Computed values

| Crystal | Space group | Case | Theory | Remark | Result |
|---|---|---|---|---|---|
| GaIn5Se6 | - | neutral indium vacancy (site 4 of 5) in a sheet, 36-atom host supercell | DFT-r2SCAN | - | height between the outermost atoms 5.511 Å; mean outward shift of the defect site's first shell of neighbours -0.644 Å; largest shift of a host atom 0.992 Å |
| TaWSe4 | - | Sb substituting for Ta in a sheet, 25% Sb | DFT-PBE | - | height between the outermost atoms 3.524 Å; mean distance from the doped site to its 6 nearest neighbours 2.752 Å; change in area per atom 2.202 % |
| RbBH4 (rubidium tetrahydroborate) | - | film with its surfaces parallel to the (001) planes, slab thickness of about 10 Å, indexed in the ordered cell, H atoms nearest the surface replaced with Cl | DFT-PBE | - | height between the outermost atoms 9.795 Å; distance from a replaced site to the nearest atom of the rest of the film 1.790 Å |
| VF4 (vanadium tetrafluoride) | - | oxygen incorporated on the fluorine sublattice (1-fold site) in a sheet, O doping level: 6.25% | DFT (LDA) | doubtful | height between the outermost atoms 3.090 Å; mean distance from the doped site to its nearest neighbour 1.583 Å |
| ordered Sn0.5Ge0.5S | - | aluminum incorporated on the tin sublattice in a sheet, Al doping level: 25% | DFT-PBE | - | height between the outermost atoms 8.112 Å; mean distance from the doped site to its 3 nearest neighbours 2.339 Å; change in area per atom -0.399 % |
| BiSb3Te6 | - | neutral antimony-on-tellurium antisite defect (site 3 of 6) in a sheet, 20-atom host supercell | DFT-PBEsol | - | height between the outermost atoms 7.361 Å; mean outward shift of the defect site's first shell of neighbours -0.060 Å; largest shift of a host atom 0.127 Å |
| GeSb2Te4 | - | Si substituting for Sb (site 2 of 2) in a sheet, 12.5% Si | DFT-PBEsol | - | height between the outermost atoms 10.95 Å; mean distance from the doped site to its 6 nearest neighbours 2.867 Å; change in area per atom -1.673 % |
| BAs | P63/mmc | sheet, 4 layers | rev-vdW-DF2 | doubtful | height between the outermost atoms 11.21 Å |